DFT results

Th2Ge, (101) film, about 12 Å thick, with Zn for the outermost Ge
functional: r2SCAN
WF: 3.06 eV

Ge1 Mn2 Si1 Y1, slab model of the (100) surface, ≈8 Å thick, Mn → Re substitution at the outermost Mn sites
functional: PBEsol
WF: 4.47 eV

trigonal Al1 Cu2 (P-3m1), (10-10) surface, 14.2 Å thick
functional: PBEsol
remark: doubtful: the cells may differ in a second way, such as a distortion that only some of them made, so their differences needn't come from the stated change
WF: 4.39 eV

monoclinic Au4 Bi3 Sn2 (C2/m), (010) surface, 6.3 Å thick
functional: r2SCAN
WF: 4.26 eV

Ta3Al2 (P4/mbm), (100) surface, 13.8 Å film
functional: MGGAC
WF: 4.44 eV

tetragonal Mo1 Ni2 Ru2 (I4mm), (110) surface, 3.7 Å thick
functional: v2-sregTM
WF: 4.78 eV

tetragonal Ag1 Ti1 Zr1 (P4/nmm), (110) surface, 9.8 Å thick
functional: r²SCAN+D3(BJ)-ATM
WF: 4.11 eV

TaCo (P63/mmc), (10-10) surface, 4.3 Å film
functional: PBEsol+SOC
WF: 4.42 eV